compound & symmetry & case & functional & remark & result & experimental value \\
\hline
Fe2Co4NiBe & P4/mmm & - & r2SCAN & - & mean atomic volume 10.6 Å^3/atom & - \\
ScSbSe2 & C2/m & - & r²SCAN+rVV10 & - & mean atomic volume 26.7 Å^3/atom & - \\
Cr6Ru & R-3 & - & r2SCAN & - & net magnetization 0.00 μB per atom & - \\
AlNO4 & Cm & - & r²SCAN+rVV10 & - & ΔHf -1.46 eV atom⁻¹ & - \\
AgGa4P3Se2 & C2 & - & r²SCAN+rVV10 & - & ΔHf -0.47 eV atom⁻¹ & - \\
CuSe & P-3m1 & - & r²SCAN+rVV10 & - & ρ 6.00 g/cm3; cohesive energy 3.54 eV atom⁻¹; DOS(EF) 0.729 per eV per atom & CuSe (P63/mmc): cohesive energy 603 kJ/mol (heats of formation); CuSe (klockmannite, P63/mmc): density 6.122 g/cm³ (298 K, X-ray density) \\
Li2Y2Ge2Mo9O24 & R-3m & - & r²SCAN+rVV10 & - & mean atomic volume 12.2 Å^3/atom & - \\
Cu15Fe3Sc16AlTiO38N & P3 & - & r²SCAN+U & the magnetic order is undecided & maximum local magnetic moment 3.75 μ_B; magnetization 0.06 T; energy of the lowest non-ferromagnetic order relative to the ferromagnetic state -336 meV per magnetic atom & - \\
HgAs2 & P-3m1 & - & r²SCAN+rVV10 & - & ΔHf 0.04 eV atom⁻¹ & - \\
In2Si2O7 (indium pyrosilicate) & C2/m & - & r2SCAN & - & ΔHf -2.51 eV atom⁻¹ & - \\
Zr3C & Pnma & - & r2SCAN & the magnetic order is undecided & net magnetization 0.15 μB per atom & - \\
Li8FeCo7Ge8 & P-4m2 & - & r2SCAN & - & ΔHf -0.21 eV atom⁻¹ & - \\
FeNi3As8 & P2/m & double counting: fixed, bands: r2scan, kelvin: 600 & r²SCAN+DMFT at 600 K with a fixed double counting & - & smaller of the magnetic-ion shares of the valence and conduction band edge states in DMFT, taken as 0 when no gap exists or a wide band sets it 0.00 % & - \\
Ba2Hg6Sc3CrOs4O24 & R-3 & - & r²SCAN+rVV10 & - & bulk modulus B 189 GPa & - \\
Y8CoPd7Sb8 & F-43m & (110) surface, no spin & r²SCAN+rVV10 & - & E_surf 1.45 J/m² & - \\
SrCu2RhN3 & Pm & - & r2SCAN & - & mean atomic volume 17.6 Å^3/atom & - \\
CuIn3Si2 & P1 & - & r2SCAN & - & mean atomic volume 21.9 Å^3/atom & - \\
Sr3MnGe4As2 & P-3m1 & - & r2SCAN & - & ΔHf -0.66 eV atom⁻¹ & - \\
Cu5AlO4 & P-1 & - & r2SCAN & - & net magnetization 0.00 μB per atom & - \\
ZrAu2AsP & P4/nmm & - & r²SCAN+rVV10 & - & calculated bandgap energy 0.00 eV & - \\
PdSi6 & R-3m & - & r2SCAN & - & ρ 3.54 g/cm3; energy relative to competing phases 222 meV per atom; cohesive energy 4.51 eV atom⁻¹; DOS(EF) 0.13 per eV per atom & - \\
NiW2O6 & P42/mnm & - & r²SCAN+U & - & net magnetization 0.00 μB per atom & - \\
Hf4Zr3N & Pm & - & r2SCAN & - & mean atomic volume 20.1 Å^3/atom & - \\
Hf2FeAs2 & P6_3/mmc & - & r2SCAN & - & ρ 10.93 g/cm3; energy relative to competing phases 174 meV per atom; cohesive energy 5.37 eV atom⁻¹; DOS(EF) 0.49 per eV per atom & - \\